Computed values

## Sc4AsSeS2 in Cmmm
rMS-RPBEl results
remark: doubtful: it includes the strain energy of another functional's geometry
excess enthalpy over a mechanical mixture of Cmmm Sc4AsSe3 and Cmmm Sc4AsS3: 8.787 meV per atom